{"formula": "Zr-site In in amorphous Ru50Zr50", "case": "averaged over the different sites", "xc": "RPBE on r2SCAN geometries", "remark": "the same calculation in r2SCAN missed its lab check; a learned potential made the glass; only 1 site gave a value; sites were chosen for an easy hop of the host's atom", "Q − Q_self for the vacancy hop, with Zr as the self-diffusing atom (barrier difference less binding) [eV]": -0.16}
{"formula": "Zr-site Li in amorphous Ni50Zr50", "case": "averaged over the different sites", "xc": "DFT-r2SCAN", "remark": "this method missed its lab check; a learned potential made the glass; only 1 site gave a value; sites were chosen for an easy hop of the host's atom", "Q − Q_self for the vacancy hop, with Zr as the self-diffusing atom (barrier difference less binding) [eV]": 0.07}